DFT results

Rb2CeO3 (C2/m) by r2SCAN+rVV10 -> K0 69 GPa
Hf2Ta3C3N2 (I4/mmm) by r²SCAN -> K0 306 GPa
LuCoH4 (Cmcm) by r²SCAN -> K0 92 GPa
Li2CuAg2Al (I4/mmm, No. 139) by r²SCAN -> K0 67 GPa
Mg3Sn (Pm-3m) by GGA-PBE -> K0 43 GPa
BaAu2P4 (Fddd, No. 70) by r²SCAN -> K0 46 GPa
CsCdAuS2 (Cccm, No. 66) by r2SCAN+rVV10 -> K0 26 GPa
RbAu3S2 (P-3m1) by r2SCAN+rVV10 -> K0 20 GPa
TaFeB (P-62m, No. 189) by GGA-PBE -> K0 270 GPa
ScTiAl4Si2 (P-4m2, No. 115), nonmagnetic calculation by GGA-PBE -> K0 103 GPa
ReB2-type WB2 (P63/mmc, No. 194), nonmagnetic calculation by GGA-PBE -> K0 311 GPa
cubic YOF (F-43m, No. 216) by r²SCAN -> K0 156 GPa
LuCuSi (P63/mmc, No. 194) by r²SCAN -> K0 102 GPa
EuMo2Si2B4 (Immm, No. 71) by GGA-PBE -> K0 178 GPa
GdPa4N5 (P4/nmm, No. 129) by r²SCAN -> K0 218 GPa
EuFe2Os2B4 (P-4, No. 81) by GGA-PBE -> K0 219 GPa